Simulation summary

| compound | space group | system | functional | result |
|---|---|---|---|---|
| tetragonal LaIn₂Sn | No. 123 | Sr on the La site, 1 in 8 | HSEsol | density of states within about 0.4 eV of the Fermi level 0.413 states/eV per atom |
| orthorhombic SrMgSi(100) surface | No. 62 | 3.9 Å film | r2SCAN | work function 3.07 eV |
| tetragonal AgZnPO₄(100) surface | No. 82 | 10.2 Å film | HSEsol | calculated smallest direct gap 3.808 eV |
| orthorhombic ordered Ta₀.₅Nb₀.₅Pt₂ | No. 65 | - | r2SCAN | density 18.02 g/cm³; mean distance to the nearest neighbour 2.743 Å; mean distance from Ta to its 10 nearest neighbours 2.779 Å; mean distance from Nb to its 10 nearest neighbours 2.780 Å |